First-principles data

Cmcm Pd₃Te₂(010) on I4/mmm In(101); r²SCAN+rVV10; work of separation: 1.71 J/m²; shortest distance across: 2.60 Å; contact potential: 0.799 eV
Im3̄m Na(110) on P4₂/mnm IrO₂(101); r²SCAN+rVV10; work of separation: 2.07 J/m²; shortest distance across: 2.20 Å; contact potential: -2.49 eV
Pbam Ca₂SnO₄(101) on Fd3̄m Si(110), coincidence cell 2; r²SCAN+rVV10; work of separation: 1.67 J/m²; shortest distance across: 1.64 Å; interface dipole: -1.93 eV
P2₁3 RhSi(100) on I4/mmm Sr₄As₂O(001); r²SCAN+rVV10 (remark: this method failed a lab check: work of separation); work of separation: 1.51 J/m²